First-principles data

crystal & space group & case & method & remark & result \\
\hline
La2HfZrPt2 & No. 15 & neutral neon at an interstitial site, 24-atom supercell, elemental reference states & hybrid DFT (HSE06) & doubtful: it includes the strain energy of another functional's geometry & ΔE_f 2.1 eV \\
Ni2GeSi & Pmc21 & (010) surface, 11.3 Å film & DFT (PBEsol) & - & surface energy γ 2.2 J/m^2 \\
Ir3RhIn4 & No. 139 & neutral iridium-on-indium antisite, 32-atom supercell, elemental reference states & hybrid DFT (HSE06) & doubtful: it includes the strain energy of another functional's geometry & ΔE_f 2.1 eV \\
Mg3ZnO4 & P-43m & neutral Zn-on-Mg antisite, 32-atom cell, from the pure elements & DFT (r2SCAN) & - & ΔE_f 2.4 eV \\
ordered In0.6Ga0.4P & No. 5 & neutral gallium-on-phosphorus antisite (site 3 of 3), 30-atom supercell, elemental reference states & DFT (r2SCAN) & - & ΔE_f 2.7 eV \\
Mg2Pb3Se3Te2 & No. 44 & - & SCAN+rVV10 & - & photon energy at which the absorption coefficient reaches 10 μm⁻¹ 1.714 eV; reflectivity at 589 nm 52.80 %; real refractive index (589 nm) 5.811; optical constant k at λ = 589 nm 1.689; real refractive index (193 nm) 1.578; optical constant k at λ = 193 nm 1.689 \\
Pd3Se8 & No. 148 & substitutional copper on the palladium site, 1 out of 9 & MACE-MPA-0 (machine-learned potential) & - & substitution energy 0.7 eV \\
Rb2P3 & No. 69 & neutral phosphorus vacancy (site 1 of 2), P-rich case, periodic cell with 30 atoms & hybrid DFT (HSE06) & doubtful: it includes the strain energy of another functional's geometry & ΔE_f 1.2 eV \\
GeAs2Te4 & No. 166 & substitutional vanadium on the tellurium site (3-fold site), 1 out of 16 & DFT-LDA & doubtful: the moment doesn't fit the electron count, so bands are partly filled on this k-mesh & net magnetic moment of the simulation cell (spin only) 1.796 Bohr magnetons; highest spin moment of any atom 1.811 Bohr magnetons \\
Cd2Sn2PSb3 & No. 5 & neutral cadmium vacancy, 32-atom supercell, elemental reference states & DFT (r2SCAN) & doubtful: it includes the strain energy of another functional's geometry & ΔE_f 1.7 eV \\
MnFe2Co2 & No. 2 & - & DFT (PBEsol) & - & DOS within ~0.4 eV of E_F 1.117 states/eV per atom; spin polarization near the Fermi level 5.46 %; highest spin moment of any atom 2.491 Bohr magnetons; mixing energy relative to MnFe4 and MnCo4 in the C2/m structure -14.74 meV atom⁻¹ \\
Y2RuNi & No. 123 & substitutional hafnium on the yttrium site, 1 out of 16 & hybrid DFT (HSE06) & - & substitution energy -0.4 eV \\